Computed values

1. Tl2TeO3 (space group P21/c), O vacancy, site 4e at 0.41 0.7 0.3, in the growth that favours it most: r2SCAN+rVV10 with HSE06 band edges (remark: further charges may be stable) formation energy at the VBM for charge state +2 -1.97 eV, formation energy at the VBM for charge state +1 -0.14 eV, formation energy at the VBM for charge state 0 1.00 eV
2. rhombohedral Zn3GaAlSe6 (space group R3), Ni replacing Zn, Δμ at the growth limit of lowest defect ΔHf: r2SCAN with HSE06 band edges formation energy at the VBM for charge state +1 0.15 eV, formation energy at the VBM for charge state 0 0.43 eV, formation energy at the VBM for charge state -1 2.25 eV, formation energy at the VBM for charge state -2 5.29 eV